Calculated properties

Q: What does r²SCAN give for Y2VO5 in No. 15?
A: The largest on-site spin moment is 0.754 μ_B.

Q: What does r²SCAN give for the (110) surface of HfPd2Cu in P4/mmm (4.7 Å film) (remark: doubtful)?
A: The WF is 4.15 eV.

Task: estimate the MACE-MPA-0+D3(BJ) (machine-learned potential) result for Mg2SeI2 in R-3m (remark: without LO-TO splitting).
Answer: highest phonon wavenumber at q = 0 (without LO–TO splitting) 325 1/cm

Q: What does r²SCAN give for Li2Nb2Se3S in P3m1?
A: The unit-cell parameter a is 3.483 angstrom, the length of lattice vector c is 13.42 angstrom, the ρ is 5.522 g/cm3, the mean nearest-neighbor separation is 2.591 angstrom and the shortest interatomic contact is 2.528 angstrom.

Q: What does HSE give for the (100) FeCo8 surface in No. 139 (film thickness 14.8 Å) (remark: doubtful: it includes the strain energy of another functional's geometry)?
A: The surface energy is 2.45 J m-2.

Task: estimate the EV93 result for a neutral Mo vacancy (V_Mo) in MoSeTe in No. 186 (supercell of 24 atoms).
Answer: calculated highest occupied to lowest unoccupied eigenvalue gap 0.000 eV

Task: estimate the GGA-PBEsol result for Nb4SnC2S in No. 187.
Answer: lowest ω_opt(Γ) (< 0 if imaginary) 84.72 1/cm

Q: What does mBJ give for a substitutional Fe impurity at the Sn site (Fe_Sn) in ilmenite CdSnO3 (1 out of 8)?
A: The total spin moment m_s of the cell is 2 μ_B and the largest on-site spin moment is 1.722 μ_B.

Task: estimate the r2SCAN+rVV10 result for Cu substituting for Ge in Y2GeO5 in C2/c (1 in 4).
Answer: total spin moment m_s of the cell 3 μ_B and largest on-site spin moment 1.054 μ_B

Q: What does optB86b-vdW give for the (110) LaSb surface in No. 123 (film thickness 17.5 Å) (remark: doubtful)?
A: The WF is 3.65 eV.

Q: What does HISS give for the (100) Sr4Au2N surface in No. 139 (film thickness 12.6 Å)?
A: The calculated band gap is 0.00 eV.

Task: estimate the HLE16 result for a substitutional Ba impurity at the Ac site (Ba_Ac) in RbNa2AcI6 in No. 146 (1 out of 4).
Answer: total spin moment m_s of the cell 1.002 μ_B and largest on-site spin moment 0.145 μ_B

Task: estimate the r²SCAN result for a neutral Pd-on-S antisite defect (Pd_S) (next to 1 Ag and 3 V) in V2PdAgS4 in No. 164 (supercell of 32 atoms).
Answer: average DOS within approximately ±0.4 eV of the Fermi level 0.418 states/eV per atom

Q: What does r²SCAN give for SrPdAuSi2 in No. 119?
A: The average DOS within approximately ±0.4 eV of the Fermi level is 0.409 states/eV per atom.

Q: What does HSE give for the neutral In self-interstitial (In_i) in InGa2B2As5 in No. 8 (30 atoms per supercell, pure elements as reference) (remark: doubtful: it includes the strain energy of another functional's geometry)?
A: The defect formation enthalpy ΔH_f is 1.96 eV.

Task: estimate the GGA-PBEsol result for a neutral Pt vacancy (V_Pt) (next to 6 Au and 6 Pt) in Pt5Au4 in No. 139 (27-atom cell, Pt-rich growth conditions).
Answer: defect formation enthalpy ΔH_f 0.88 eV

Task: estimate the HSE result for SnGe7 in Pm.
Answer: average DOS within approximately ±0.4 eV of the Fermi level 0.027 states/eV per atom

Q: What does HSE give for the (311) MoCr surface in No. 227 (film thickness 7.2 Å)?
A: The calculated band gap is 0.00 eV.

Q: What does GGA-PBEsol give for Sr2Zn4AlSn3 in P-4m2?
A: The average DOS within approximately ±0.4 eV of the Fermi level is 0.240 states/eV per atom.

Task: estimate the SG4 result for SrMg2Rh in No. 63.
Answer: average DOS within approximately ±0.4 eV of the Fermi level 0.518 states/eV per atom

Q: What does HSE give for the (11-20) SrAuP surface in No. 187 (film thickness 6.4 Å) (remark: doubtful)?
A: The calculated band gap is 0.23 eV.

Q: What does HSE give for the (001) surface of GdNi4As2 in P42/mnm (9.3 Å film)?
A: The calculated band gap is 0.00 eV.

Q: What does PET-MAD-S 1.6 (machine-learned potential) give for a substitutional Nb impurity at the vanadium site (Nb_V) in A15 V3Ni (1 out of 24)?
A: The energy of substitution is 0.45 eV.

Q: What does r2SCAN+D3(BJ) give for a neutral Sb vacancy (V_Sb) (site 2 of 3) in ScSb3Se4Te2 in No. 1 (supercell of 30 atoms)?
A: The mean outward displacement of first-shell atoms from the defect site is 0.038 angstrom and the maximum host-atom displacement is 0.191 angstrom.